DFT results

B2 iron monosilicide by DFT-LDA (remark: doubtful: it includes the strain energy of another functional's geometry) -> relative energy vs. the P213 polymorph 5.42 meV per atom
cobalt monosilicide (No. 194) by TPSS (remark: doubtful: it includes the strain energy of another functional's geometry) -> relative energy vs. the P213 polymorph 316.0 meV per atom
nickel monosilicide (No. 194), NiAs-type before relaxation by MACE-MPA-0 (machine-learned potential) -> relative energy vs. the P213 polymorph 62.42 meV per atom
silica (No. 141) by BKS (force field) -> relative energy vs. the P213 polymorph -155.3 meV per atom